Simulation summary

Task: estimate the DFT (r2SCAN) result for La3In2Ga3O12 (space group Ia-3d).
Answer: formation energy -2.71 eV/atom

Task: estimate the DFT (r2SCAN) result for arsenopyrite-type AsRuS.
Answer: formation energy -0.60 eV/atom

Q: What does DFT (r2SCAN) give for Mn4Fe2Ga3 (space group I4/mmm)?
A: The formation energy is -0.10 eV/atom.

Q: What does r²SCAN0 give for MoO4Sc (space group P2/c)?
A: The formation energy is -2.84 eV/atom.